At the HSE06 on r2SCAN+rVV10 geometries level, a vacuum-separated HfO2 (-111) slab containing 3 cation layers and constructed from the monoclinic structure (space group P21/c) (4 H2O adsorbed on each surface per 44 Å² cell) (remark: not checked against measurements; some molecules are loosely bound and turn easily; sensitive to the arrangement of H; the k-mesh can miss a band edge) shows a bulk-referenced electron affinity (average of the two surfaces) of 0.55 eV.